Q: What does PBEsol give for BaZrAsPO8 (Cm) (remark: doubtful: the cell and its end members may not have kept one structure)?
A: The mixing enthalpy with respect to C2/m BaZrAs2O8 and C2/m BaZrP2O8 is 3.089 meV per atom.

Q: What does BEEF-vdW give for NbPd6Ga (P4/mmm)?
A: The volume per atom is 15.7 Å3/atom.

Task: estimate the AM05 result for MgTe (Fm-3m) (at 2 GPa).
Answer: computed band-gap energy 0.47 eV
In experiments on MgTe (phase not stated) at ambient pressure, the band gap is 3.49 eV.

Task: estimate the r2SCAN result for AlPdNiIn (F-43m, no. 216) (remark: doubtful: two programs disagree under PBEsol).
Answer: electron-phonon coupling constant λ 0.555

Q: What does r2SCAN give for GeTiO4 (Pmmm)?
A: The ρ_calc is 5.164 g/cm^3, the mean nearest-neighbor separation is 1.908 Å, the unit-cell parameter a is 2.902 Å, the unit-cell parameter b is 6.392 Å, the c-axis lattice parameter is 6.396 Å and the average distance from the Ti site to its 6 nearest neighbors is 1.940 Å.

Q: What does PBEsol give for CdHg2Zn3Se6 (P3m1, no. 156)?
A: The bulk modulus B is 56 GPa.

Task: estimate the vdW-DF2 result for Ba2ZnIn (P4/mmm).
Answer: resistivity–mean free path product in the basal plane 44.89 10⁻¹⁶ Ω m² and ρλ figure of merit for c-axis transport 15.58 10⁻¹⁶ Ω m²

Task: estimate the r2SCAN+D3(BJ)-ATM result for Zn2GeSiN4 (I-4, no. 82).
Answer: minimum optical phonon frequency ω_min at the Γ point (imaginary modes negative) 178.7 cm^-1, average high-frequency dielectric constant 5.153, directionally averaged long-wavelength refractive index 2.270 and optical anisotropy Δn (ne − no) -0.009

Q: What does PET-OMAD-S (machine-learned potential) give for Ag2Al2Se3S (C2)?
A: The formation enthalpy is -0.61 eV/atom.

Q: What does PET-OMat-S (machine-learned potential) give for Ti2TaNi (P4/mmm)?
A: The minimum optical phonon frequency ω_min at the Γ point (imaginary modes negative) is 108.2 cm^-1.

Task: estimate the MACE-MPA-0 (machine-learned potential) result for CsNaIn2Br4 (P2/m, no. 10).
Answer: bulk modulus B 14 GPa

Task: estimate the HSE06 result for RbCuSe (P63/mmc, no. 194).
Answer: computed Eg (direct) 1.282 eV

Q: What does PET-OMat-S+D3(BJ) (machine-learned potential) give for CdHg2S2Se (C2, no. 5)?
A: The bulk modulus B is 31 GPa.

Task: estimate the r2SCAN+rVV10 result for InGa4P5 (Imm2, no. 44).
Answer: computed band-gap energy 1.72 eV

Q: What does PBEsol give for RbCd3ZnPAs2 (Pmm2)?
A: The computed Eg (direct) is 0.170 eV.

Q: What does r2SCAN give for MoPd4 (I4/m, no. 87) (+2% (001) biaxial strain)?
A: The electronic DOS in a window of about ±0.2 eV centered on the Fermi energy is 0.772 states/eV per atom, the strain-induced change in total energy is 7.659 meV per atom and the average in-plane stress (tensile positive) is 3.918 GPa.

Task: estimate the PBEsol result for CdSn2O5 (Cmcm, no. 63).
Answer: formation enthalpy -1.52 eV/atom

Q: What does HSE03 give for Si4GeC3 (P-43m, no. 215) (-0.8% (001) biaxial strain)?
A: The computed band-gap energy is 0.00 eV.

Task: estimate the HSE06 result for TiNbMoCo (F-43m) (remark: without LO-TO splitting).
Answer: highest Γ-point phonon frequency 252 cm^-1

Q: What does r2SCAN give for VP (P-6m2) (remark: doubtful: the average over energy may be far from the value at the Fermi level itself, and can even change the other way)?
A: The electronic DOS in a window of about ±0.4 eV centered on the Fermi energy is 0.450 states/eV per atom.

Task: estimate the PBEsol result for Nb4Al3 (P6/mmm).
Answer: electronic DOS in a window of about ±0.2 eV centered on the Fermi energy 0.948 states/eV per atom

Q: What does PBEsol give for Zn2STe (P3m1)?
A: The volume per atom is 23.4 Å3/atom.

Q: What does PBEsol give for YGe3 (Cmcm, no. 63) (uniaxially strained by -1% along [010])?
A: The volume per atom is 19.9 Å3/atom.

Q: What does PET-MAD-S 1.6+D3(BJ) (machine-learned potential) give for BSiPN4 (R3, no. 146) (+4.5% biaxial (10-10) strain at constant perpendicular cell length)?
A: The strain-induced change in total energy is 69.35 meV per atom and the average in-plane stress (tensile positive) is 19.45 GPa.

Q: What does r2SCAN0 give for β-beryllium monoxide (uniaxially strained by +1% along [001])?
A: The computed band-gap energy is 10.29 eV.
Measurements on unstrained BeO (P63mc) find a band gap of 10.6 eV.

Q: What does PET-OMAD-S+D3(BJ) (machine-learned potential) give for bismuth selenide bromide (P63mc, no. 186)?
A: The volume per atom is 28.9 Å3/atom.

Q: What does PBEsol give for MgCd2Hg2Se5 (I-4m2, no. 119) (uniaxially strained by -3.6% along [110])?
A: The volume per atom is 27.8 Å3/atom.

Task: estimate the r2SCAN+D3(BJ) result for AuAsS2 (Cm, no. 8).
Answer: average distance from the As site to its 4 nearest neighbors 2.315 Å

Task: estimate the PBEsol result for Cs4AuAgAs2 (C2/m).
Answer: volume per atom 34.9 Å3/atom

Task: estimate the HSE06 result for CsLiTe (Pnma, no. 62).
Answer: computed Eg (direct) 3.066 eV

Q: What does AM05 give for PbNb2O6 (C2/m)?
A: The formation enthalpy is -2.41 eV/atom.

Task: estimate the PBEsol result for WCu2 (I4/mmm, no. 139) (cell parameters taken from TaCu2).
Answer: minimum optical phonon frequency ω_min at the Γ point (imaginary modes negative) 134.9 cm^-1